Calculated properties

When the silver gold scandium oxide Ag<sub>2</sub>Au<sub>3</sub>Sc<sub>5</sub>O<sub>10</sub> (space group C2/m, #12) is calculated with r²SCAN, the shear elastic modulus is 44 GPa and the elastic modulus is 120 GPa.